Computed values

At the HSE06 hybrid DFT level, Rb2Au2SeS3 [Amm2] (remark: doubtful: it includes the strain energy of another functional's geometry) shows a mixing enthalpy with respect to P4/mbm RbAuS₂ and P4/mbm RbAuSe₂ of 4.229 meV/atom.

At the DFT-LDA level, RbAuSeS [Pmc2₁] shows a mixing enthalpy with respect to P4/mbm RbAuS₂ and P4/mbm RbAuSe₂ of 1.914 meV/atom.